Calculated properties

monoclinic ZrO2 [P21/c], Nb on Zr's site next to interstitial F, charge -2, spin 1, about C1 symmetry, nucleus: Nb with 7 O at 2.07 to 2.35 Å, part of the defect and with the most spin / DD-PBE0 on HSE06 geometries (remark: transition-metal guests' couplings missed their lab check; much of the isotropic part may be the PAW potential's error; the PAW potential put a test molecule's isotropic part far off; the orbital term is left out, and may be large) / A_iso(⁹³Nb): -218 MHz